| compound | symmetry | method | result |
|---|---|---|---|
| In₂RhRu | Fm3̄m | r2SCAN+rVV10 | bulk elastic modulus 186 GPa |
| Al₄HfC₄ | P6₃mc | r2SCAN | shear modulus μ 142 GPa; modulus of elasticity 340 GPa |